Crystal & Symmetry & Method & Result \\
\hline
B2 Co1 Ni1 Ta2 & #26 & GGA-PBEsol & density 12.98 g/cm³; energy above competing phases 4 meV/atom; states at Fermi level 0.55 per eV per atom \\
Co1 Zr2 & #140 & r²SCAN & density 7.18 g/cm³; cohesive energy 5.54 eV/atom; states at Fermi level 0.845 per eV per atom \\